First-principles data

[hybrid DFT (HSE06)] aluminum nitride, point defect Ru_{Al}, charge -2, spin 3/2, about C3v symmetry, nucleus: Al with 4 N at 1.82 to 1.91 Å, 3.27 Å from the atom with the most spin, mean of 3 alike: quadrupole coupling eQVzz/h of ²⁷Al = -5.65 MHz, field-gradient asymmetry η = 0.01, net spin on the atom (in its Voronoi cell) = 0.009 electrons, net s spin on the atom (in its PAW sphere) = 0.001 electrons, net p spin on the atom (in its PAW sphere) = 0.001 electrons, net d spin on the atom (in its PAW sphere) = 0.002 electrons